First-principles data

| Formula | Symmetry | System | Theory | Ionization potential [eV] |
|---|---|---|---|---|
| Ga2AlP3 | #9 | (010) surface, 11.6 Å film | TASK | 5.76 |
| Hf2N2Se | #194 | (11-20) surface, 7.2 Å film | r2SCAN+D3(BJ)-ATM | 6.15 |
| BaCaCdPAs | #36 | (110) surface, 12.7 Å film | vdW-DF | 2.62 |
| orthorhombic PbCl2 | - | (001) surface, 10.0 Å film | DFT (r2SCAN) | 7.43 |